Calculated properties

compound, space group, system, method, result
TaWSe2Te2, P3m1, -1% biaxial strain in the (0001) plane, r²SCAN+rVV10, electronic density of states near the Fermi level (within about 0.2 eV) 0.474 states/eV per atom; strain energy 2.872 meV/atom; mean in-plane stress (negative in compression) -1.905 GPa
Sr3In, P4/mmm, -, vdW-DF2, electronic density of states near the Fermi level (within about 0.2 eV) 1.077 states/eV per atom; ⟨v_F⟩ 3.250 10⁵ m/s; free-carrier plasma energy averaged over all directions 3.107 eV; ab-plane unscreened plasma frequency 3.284 eV; unscreened plasma frequency along c 2.720 eV; direction-averaged resistivity scaling figure of merit (ρ_0λ) 22.94 10⁻¹⁶ Ω m²
YCu2P2, #164, -, DFT-r2SCAN, electronic density of states near the Fermi level (within about 0.2 eV) 0.468 states/eV per atom; free-carrier plasma energy averaged over all directions 4.829 eV; ab-plane unscreened plasma frequency 4.903 eV; unscreened plasma frequency along c 4.677 eV; direction-averaged resistivity scaling figure of merit (ρ_0λ) 12.62 10⁻¹⁶ Ω m²; basal-plane ρλ 12.72 10⁻¹⁶ Ω m²
RuIr3, #47, -, rSCAN, electronic density of states near the Fermi level (within about 0.2 eV) 0.843 states/eV per atom; ⟨v_F⟩ 6.129 10⁵ m/s